{"compound": "MgYCu2", "space_group": "Fm-3m", "method": "SevenNet-l3i5 (machine-learned potential)", "mean atomic volume [Å³ per atom]": 18.2}
{"compound": "Li3PS4", "space_group": "P-43m", "method": "PET-OMAD-S (machine-learned potential)", "κ_l,avg (300 K) [W/(m K)]": 1.832, "average κ_L at 300 K (isotopically pure) [W/(m K)]": 1.834}
{"compound": "In2MnZnF6", "space_group": "Fm-3m", "system": "-1% biaxial strain in the (110) plane", "method": "OFR2", "total magnetic moment per atom [μB/atom]": 0.50}
{"compound": "wurtzite CdSe", "system": "(0001) biaxial strain, ε = -0.5%", "method": "PBEsol", "strain perpendicular to the (0001) plane [%]": 0.453}
{"compound": "Mg3YPd4", "space_group": "P4/mmm", "method": "PET-OMAD-S (machine-learned potential)", "minimum optical phonon frequency ω_min at the Γ point (imaginary modes negative) [cm^-1]": 59.06}
{"compound": "SrAlGaTe4", "space_group": "I222", "method": "PBEsol", "mean atomic volume [Å³ per atom]": 31.7}
{"compound": "Rh2PdZn3", "space_group": "P4/mmm", "system": "at a pressure of 12 GPa", "method": "r2SCAN", "minimum optical phonon frequency ω_min at the Γ point (imaginary modes negative) [cm^-1]": 118.2}
{"compound": "NaLi2F3", "space_group": "I4/mmm", "method": "r2SCAN-L", "m_e* [m₀]": 0.66}
{"compound": "ordered SbSe0.5S1.5", "space_group": "Cm", "method": "MS1", "remark": "doubtful: it includes the strain energy of another functional's geometry", "mixing energy relative to SbSe2 and SbS2 in the C2/m structure [meV per atom]": -1.249}
{"compound": "TiWMoIr", "space_group": "F-43m", "method": "HSE06", "remark": "doubtful: it includes the strain energy of another functional's geometry", "ΔE_f [eV per atom]": -0.38}
{"compound": "Ag3AlGa2S6", "space_group": "P31m", "method": "r2SCAN+D3(BJ)", "remark": "doubtful: it includes the strain energy of another functional's geometry", "mixing energy relative to AgAlS2 and AgGaS2 in the P3m1 structure [meV per atom]": 1.707}
{"compound": "Sc2NbB6", "space_group": "P6/mmm", "method": "r2SCAN", "mean atomic volume [Å³ per atom]": 9.6}
{"compound": "YScCO", "space_group": "P63mc", "method": "HSE06", "C13 [GPa]": 95.82, "C33 [GPa]": 246.1, "C44 [GPa]": 66.98, "Hill-averaged Poisson ratio": 0.286, "polycrystalline longitudinal sound velocity [km s⁻¹]": 7.361, "polycrystalline transverse sound velocity [km s⁻¹]": 4.029}
{"compound": "ordered Ge0.25Sn0.75O2", "space_group": "Pmmm", "method": "HSE06", "calculated VBM–CBM gap [eV]": 2.65}
{"compound": "ZrTe2", "space_group": "R-3m", "system": "(0001) biaxial strain, ε = +0.5%", "method": "r2SCAN+D3(BJ)", "DOS within ~0.2 eV of E_F [states/eV per atom]": 0.199, "Fermi velocity averaged over the Fermi surface [10⁵ m/s]": 4.114, "energy relative to the unstrained structure [meV per atom]": 0.395, "mean in-plane stress σ_∥ (positive = tensile) [GPa]": 0.439}
{"compound": "Cr3VCN", "space_group": "Imm2", "method": "r2SCAN", "remark": "without LO-TO splitting", "maximum zone-center phonon frequency (no LO-TO splitting) [cm^-1]": 752}
{"compound": "ordered Hf0.75Zr0.25O2", "space_group": "P1", "method": "PBEsol", "m_e* [m₀]": 1.34}
{"compound": "Cs2GaScO4", "space_group": "P2/m", "method": "vdW-DF3-opt1", "calculated VBM–CBM gap [eV]": 2.27}
{"compound": "Cs2SeI4", "space_group": "I4/mmm", "system": "biaxially strained by +2.4% in the (001) plane, cell otherwise fixed", "method": "optB88-vdW", "remark": "without LO-TO splitting", "maximum zone-center phonon frequency (no LO-TO splitting) [cm^-1]": 139}
{"compound": "CuAt", "space_group": "F-43m", "method": "HSE06", "ΔE_f [eV per atom]": -0.48}
{"compound": "CsRb2MgCl5", "space_group": "Immm", "method": "r2SCAN", "remark": "doubtful", "harmonic mean of the directional hole effective masses [m₀]": 3.418}
{"compound": "ZrCu4Al", "space_group": "F-43m", "method": "PBEsol", "calculated VBM–CBM gap [eV]": 0.00}
{"compound": "ordered Cd0.5Hg0.25Zn0.25S", "space_group": "Amm2", "method": "r2SCAN", "volumetric mass density [g/cc]": 5.360, "nearest-neighbor distance averaged over all atoms [Å]": 2.445, "cell parameter a [Å]": 4.064, "b [Å]": 8.173, "length of lattice vector c [Å]": 11.55, "average nearest-neighbor distance at the 4-coordinate S site [Å]": 2.500}
{"compound": "LiSrP", "space_group": "P-6m2", "system": "+2.4% biaxial strain in the (11-20) plane, other dimensions held", "method": "LDA", "calculated min. direct gap [eV]": 0.962}
{"compound": "ZnMoN2", "space_group": "P63mc", "system": "biaxially strained by +3% in the (10-10) plane, cell otherwise fixed", "method": "r2SCAN", "DOS within ~0.2 eV of E_F [states/eV per atom]": 0.036, "energy relative to the unstrained structure [meV per atom]": 36.22, "mean in-plane stress σ_∥ (positive = tensile) [GPa]": 16.98}
{"compound": "Ga2STe2", "space_group": "Cc", "method": "LDA", "remark": "doubtful: it includes the strain energy of another functional's geometry", "ΔE_f [eV per atom]": -0.39}
{"compound": "HgMoO4", "space_group": "C2/c", "system": "biaxially strained by +2.4% in the (100) plane, cell otherwise fixed", "method": "r2SCAN", "remark": "without LO-TO splitting", "maximum zone-center phonon frequency (no LO-TO splitting) [cm^-1]": 935}
{"compound": "HfNi6Al", "space_group": "P4/mmm", "method": "LDA", "calculated VBM–CBM gap [eV]": 0.00}
{"compound": "HfIr2In", "space_group": "P4/mmm", "method": "PBEsol", "minimum optical phonon frequency ω_min at the Γ point (imaginary modes negative) [cm^-1]": 96.54, "300 K lattice-scattering resistivity in the basal plane [micro-ohm cm]": 25.60, "e-ph resistivity at 300 K (I ∥ c) [micro-ohm cm]": 3.606, "λ": 0.148, "electronic mean free path ℓ at 300 K [nm]": 19.23}
{"compound": "BaTe", "space_group": "P63/mmc", "system": "at a pressure of 1.5 GPa", "method": "PBEsol", "minimum optical phonon frequency ω_min at the Γ point (imaginary modes negative) [cm^-1]": 62.19, "average high-frequency dielectric constant": 6.357, "direction-averaged n(0)": 2.521, "extraordinary minus ordinary refractive index": 0.015, "experiment": "BaTe (Fm-3m) at ambient pressure: refractive index 2.44 (at 589 nm); BaTe (rock-salt, Fm-3m) at ambient pressure: electronic permittivity 5.66"}
{"compound": "ordered Rb0.5Na0.5SnCl3", "space_group": "R3", "method": "PBEsol", "harmonic mean of the directional hole effective masses [m₀]": 0.581, "Voigt–Reuss–Hill shear modulus [GPa]": 2.27, "Young's modulus E in the Hill approximation [GPa]": 6.44, "C11 [GPa]": 17.40, "C12 [GPa]": 13.57}
{"compound": "ordered HfTe0.5Se2.5", "space_group": "Pm", "method": "r2SCAN+D3(BJ)", "DOS within ~0.4 eV of E_F [states/eV per atom]": 0.091, "highest zone-center phonon frequency of the computed cell [cm^-1]": 287.2, "mixing energy relative to HfSe3 and HfTe3 in the P21/m structure [meV per atom]": -8.190}